Crystal & Space group & Case & Functional & Remark & Substitution energy [eV] \\
\hline
rhombohedral AgGaNBr & R3m & germanium-for-gallium substitution (Ge$_{Ga}$), 1 of 7 replaced & PBE+D3(BJ) & doubtful: it includes the strain energy of another functional's geometry & 1.28 \\
monoclinic TiSnSe$_{4}$ & P2/m & arsenic-for-selenium substitution (As$_{Se}$) (next to 1 Sn and 2 Ti), 1 of 16 replaced & optB88-vdW & doubtful: it includes the strain energy of another functional's geometry & 0.89 \\
monoclinic Ge$_{9}$Si & Cm & gallium-for-germanium substitution (Ga$_{Ge}$) (site 3 of 9), 1 of 27 replaced & DFT (LDA) & - & 0.15 \\
hexagonal Re$_{2}$N & P6$_{3}$/mmc & oxygen-for-nitrogen substitution (O$_{N}$), 1 of 8 replaced & DFT-PBE & doubtful: it includes the strain energy of another functional's geometry & -0.25 \\
rhombohedral ScAlN$_{2}$ & R$\bar{3}$m & selenium-for-nitrogen substitution (Se$_{N}$), 1 of 14 replaced & AM05 & doubtful: it includes the strain energy of another functional's geometry & 4.36 \\
tetragonal SnSi$_{3}$ & P$\bar{4}$m2 & bismuth-for-tin substitution (Bi$_{Sn}$), 1 of 8 replaced & PET-MAD-S 1.6 (machine-learned potential) & - & 0.89 \\
orthorhombic Mg$_{2}$Hg$_{2}$SeS$_{3}$ & Fmm2 & antimony-for-sulfur substitution (Sb$_{S}$) (site 1 of 2), 1 of 12 replaced & DFT-PBEsol & - & 2.55 \\
tetragonal RbZn$_{4}$As$_{3}$ & P4/mmm & oxygen-for-arsenic substitution (O$_{As}$) (8-fold site), 1 of 12 replaced & DFT (r2SCAN) & doubtful & -0.97 \\
rhombohedral TaVC$_{2}$ & R$\bar{3}$m & zirconium-for-tantalum substitution (Zr$_{Ta}$), 1 of 7 replaced & DFT-PBEsol & - & -0.25 \\
rhombohedral Si$_{2}$CGe & R3m & boron-for-carbon substitution (B$_{C}$), 1 of 7 replaced & PET-MAD-S 1.6 (machine-learned potential) & - & -1.09 \\
trigonal Zn$_{3}$Si$_{2}$GeN$_{6}$ & P31m & indium-for-silicon substitution (In$_{Si}$), 1 of 6 replaced & DFT-PBE & - & 2.38 \\
orthorhombic Ag$_{3}$Cu$_{3}$Sn$_{2}$ & Pmm2 & palladium-for-silver substitution (Pd$_{Ag}$) (site 2 of 2), 1 in every 12, with -0.75% equibiaxial strain parallel to (100) in the ordered crystal's frame & PET-MAD-S 1.6 (machine-learned potential) & - & -1.03 \\
GaAl2N3 & Cmc21 & S substituting for N (next to 2 Al and 2 Ga), 1 in 18 & SCAN & doubtful: it includes the strain energy of another functional's geometry & 4.12 \\
trigonal Sb$_{2}$STe$_{2}$ & P3m1 & phosphorus-for-sulfur substitution (P$_{S}$) (site 2 of 3), 1 of 9 replaced & PBEsol+D3 & doubtful: it includes the strain energy of another functional's geometry & 1.05 \\
monoclinic Ge$_{3}$Si$_{2}$C & Cm & arsenic-for-germanium substitution (As$_{Ge}$) (next to 1 C), 1 of 18 replaced & PET-MAD-S 1.6 (machine-learned potential) & - & 0.42 \\
orthorhombic HfZrTi$_{2}$Se$_{8}$ & Pmm2 & indium-for-titanium substitution (In$_{Ti}$) (site 1 of 2), 1 of 4 replaced & DFT-PBEsol & doubtful & 2.41 \\
rhombohedral TiHfCN & R3m & zirconium-for-hafnium substitution (Zr$_{Hf}$), 1 of 7 replaced & DFT-PBEsol & - & 0.23 \\
orthorhombic W$_{3}$MoO$_{12}$ & Pmm2 & niobium-for-tungsten substitution (Nb$_{W}$) (site 2 of 2), 1 of 6 replaced & DFT-PBEsol & - & -0.01 \\
α-quartz SiO2 & P3121 & F substituting for O, 1 in 18 & SevenNet-l3i5+D3(BJ) (machine-learned potential) & - & 2.50 \\
trigonal ZrTe$_{2}$ & P$\bar{3}$m1 & bismuth-for-tellurium substitution (Bi$_{Te}$), 1-in-18 doping, with -0.75% equibiaxial strain parallel to (0001) & PBE+D3(BJ) & - & 1.35 \\
4H-SiC & - & aluminum-for-silicon substitution (Al$_{Si}$) (site 2 of 2), 1 of 16 replaced & SCAN & doubtful: it includes the strain energy of another functional's geometry & 1.68 \\
hcp Al & - & Bi at a substitutional site, 1 out of 48 & DFT-PBEsol & - & 1.30 \\
Sc3AlN4 & Pmmm & C substituting for N (site 2 of 3), under +0.75% of biaxial strain in the (100) plane ({110} on the underlying cubic axes), 1 in 16 & DFT (LDA) & doubtful: it includes the strain energy of another functional's geometry & 4.76 \\
cubic Sc$_{4}$Ir$_{7}$Si$_{6}$ & Im$\bar{3}$m & hafnium-for-scandium substitution (Hf$_{Sc}$), 1 of 8 replaced & LAK & doubtful: it includes the strain energy of another functional's geometry & 0.02 \\
orthorhombic LiB$_{4}$Ge & Pmmm & lead-for-lithium substitution (Pb$_{Li}$), 1 of 4 replaced & PET-OMat-S (machine-learned potential) & - & 2.67 \\
tetragonal In$_{2}$GaAlN$_{4}$ & I$\bar{4}$ & zinc-for-gallium substitution (Zn$_{Ga}$), 1 of 4 replaced & MACE-MPA-0 (machine-learned potential) & - & 1.60 \\
PbI$_{2}$ & - & bismuth-for-lead substitution (Bi$_{Pb}$) in a sheet, 1 of 12 replaced & PET-OMat-S (machine-learned potential) & - & 1.13 \\
triclinic Ga$_{5}$AlP$_{3}$As$_{3}$ & P1 & silicon-for-arsenic substitution (Si$_{As}$) (next to 4 Ga), 1 of 9 replaced & PET-OMat-S+D3(BJ) (machine-learned potential) & - & 1.19 \\
tetragonal ThRu$_{2}$Ge$_{2}$ & I4/mmm & tin-for-germanium substitution (Sn$_{Ge}$), 1 of 10 replaced & DFT-PBEsol & - & 1.09 \\
SiGe & P-1 & P substituting for Si (next to 1 Ge and 3 Si), 1 in 16 & DFT-PBEsol & - & 0.35 \\
orthorhombic LiC & Immm & calcium-for-lithium substitution (Ca$_{Li}$), 1 of 16 replaced & optB86b-vdW & doubtful: it includes the strain energy of another functional's geometry & 0.86 \\
rhombohedral Zn$_{2}$STe & R3m & chlorine-for-sulfur substitution (Cl$_{S}$), 1 of 7 replaced & DFT-PBE & - & 0.77 \\